When orthorhombic NaClO4 [Cmcm] is calculated with hybrid DFT (HSE06), the theoretical E_g^dir is 8.24 eV.

When LiCuPO4 [I-4, tetragonal] is calculated with r2SCAN+U, the magnetization M is 0.14 Bohr magnetons per atom.

We ran DFT (r2SCAN) on Rh2Cd5 [Pbam, orthorhombic] and found that its magnetization M is 0.00 Bohr magnetons per atom.

We ran r2SCAN+rVV10 on the CuIn3Sb2Te2(001) surface [P-4m2, tetragonal] (remark: may be polar) and found that its E_surf is 0.83 J/m².